First-principles data

When a freestanding ($\bar{1}$11)-oriented monoclinic HfO$_2$ (P21/c) thin film with a thickness of 6 cation layers (bare, defects per 44 Å²: 2 La on Hf and 1 V_O, dopant position: cation layer 2 (surface = 1)) is calculated with r2SCAN+rVV10 (remark: not checked against measurements), the mean effective coordination number of La is 7.3, the mean bond length of La is 2.447 Å, the mean Bader charge of La is 2.12 e, the shortest distance from La to La is 3.33 Å, the shortest distance from La to O vacancy is 4.10 Å and the mean change in the bond vectors far from the dopants is 0.09 Å.